* BiBrMnSe₂, (001) thin film, about 13 Å thick, with As for the outermost Bi: PBEsol+DMFT largest paramagnetic-state d-shell local moment at long times 4.783 Bohr magnetons, maximum equal-time d-shell moment 4.806 Bohr magnetons
* AlFeNi₄(100) surface in C2/m, 7.6 Å film: PBEsol+DMFT largest paramagnetic-state d-shell local moment at long times 2.220 Bohr magnetons, maximum equal-time d-shell moment 2.563 Bohr magnetons
* Mo₂S₈SnV in P3m1, neutral Mo vacancy (Vac_{Mo}) (site 1 of 2), 36-atom cell: PBEsol+DMFT largest paramagnetic-state d-shell local moment at long times 0.570 Bohr magnetons, maximum equal-time d-shell moment 1.835 Bohr magnetons
* Fe₂MgSc₃(110) surface in P4/mmm, 4.4 Å film: PBEsol+DMFT largest paramagnetic-state d-shell local moment at long times 0.459 Bohr magnetons, maximum equal-time d-shell moment 1.816 Bohr magnetons, mass enhancement m*/m 1.173
* STi in P6₃/mmc: PBEsol+DMFT largest paramagnetic-state d-shell local moment at long times 0.211 Bohr magnetons, maximum equal-time d-shell moment 1.621 Bohr magnetons, mass enhancement m*/m 1.291
* In₂O₇V₂(110) surface in C2/m, 15.4 Å film: PBEsol+DMFT largest paramagnetic-state d-shell local moment at long times 1.102 Bohr magnetons, maximum equal-time d-shell moment 1.828 Bohr magnetons, mass enhancement m*/m 1.533
* C₂Nb₄PSi in P-6m2, Ge dopant on a Si site (Ge_{Si}), 1 in 4: PBEsol+DMFT largest paramagnetic-state d-shell local moment at long times 0.068 Bohr magnetons, maximum equal-time d-shell moment 1.690 Bohr magnetons
* La₂O₅Pd₂ in P4₂/m, In dopant on a Pd site (In_{Pd}), 1 in 8: PBEsol+DMFT largest paramagnetic-state d-shell local moment at long times 0.703 Bohr magnetons, maximum equal-time d-shell moment 1.023 Bohr magnetons
* O₆Pt₂RhZn in Cmmm, Cl dopant on an O site (Cl_{O}) (4-fold site), 1 in 18: PBEsol+DMFT largest paramagnetic-state d-shell local moment at long times 0.130 Bohr magnetons, maximum equal-time d-shell moment 1.186 Bohr magnetons
* Co₆NiTi₅ in C2/m: PBEsol+DMFT largest paramagnetic-state d-shell local moment at long times 0.202 Bohr magnetons, maximum equal-time d-shell moment 1.615 Bohr magnetons
* Hf2MoRu in P4/mmm, (110) surface, 4.6 Å film: PBEsol+DMFT largest paramagnetic-state d-shell local moment at long times 0.200 Bohr magnetons, maximum equal-time d-shell moment 1.789 Bohr magnetons, mass enhancement m*/m 1.080
* Ca₂CuO₃ in Immm: PBEsol+DMFT largest paramagnetic-state d-shell local moment at long times 0.750 Bohr magnetons, maximum equal-time d-shell moment 0.906 Bohr magnetons
* mullite-type Al₄Bi₂O₉, Cr dopant on a Bi site (Cr_{Bi}), 1 in 4: PBEsol+DMFT largest paramagnetic-state d-shell local moment at long times 2.935 Bohr magnetons, maximum equal-time d-shell moment 3.067 Bohr magnetons
* HfInMnS₃ in Cmcm, neutral S vacancy (V_{S}) (4-fold site), 36-atom cell: PBEsol+DMFT (remark: not the ground state) largest paramagnetic-state d-shell local moment at long times 3.827 Bohr magnetons, maximum equal-time d-shell moment 3.933 Bohr magnetons
* AlC₂Zr₃ MAX phase, Ru dopant on an Al site (Ru_{Al}), 1 in 6: PBEsol+DMFT largest paramagnetic-state d-shell local moment at long times 0.200 Bohr magnetons, maximum equal-time d-shell moment 1.511 Bohr magnetons
* L12 MnPt₃, Ga dopant on a Mn site (Ga_{Mn}), 1 in 8: PBEsol+DMFT largest paramagnetic-state d-shell local moment at long times 3.956 Bohr magnetons, maximum equal-time d-shell moment 4.062 Bohr magnetons